{"compound": "rutile-type TiO2 with 2 substitutional Sc on the Ti sublattice and 1 vacancy on the O sublattice per 8-formula-unit cell", "system": "lowest-energy ordering found, stress-free Imm2 structure, ideal rutile setting with a ≤ b", "method": "DFT (LDA)", "remark": "not checked against measurements", "lattice constant a [Å]": 4.598, "lattice constant b [Å]": 4.598, "lattice constant c [Å]": 3.025, "volume per formula unit [Å³]": 31.92, "largest deviation of a cell angle from 90° [degrees]": 3.3}
{"compound": "bare W(110) surface", "system": "reaction [C4H7O]* + HfI4 → I* + [C4H7O]HfI3* at a full inhibitor layer of butanal (bound by butanal → C4H7O* + ½ H2; 4.0 per nm²), in-plane cell area 1.48 nm², pressure of the gas 10 Pa", "method": "transition-state theory on r2SCAN+rVV10", "remark": "not checked against measurements; a product has no bond to the surface, and might desorb; from a constrained structure, not a true saddle; the product can fall back, so it assumes a further step that takes 1 s; the top may be a constrained point on the way into the layer; with estimated vibrations", "log10 of the net rate per site in s⁻¹, ignoring competing reactions (150 °C)": -5.3, "log10 of the net rate per site in s⁻¹, ignoring competing reactions (250 °C)": -7.0, "log10 of the net rate per site in s⁻¹, ignoring competing reactions (350 °C)": -8.2}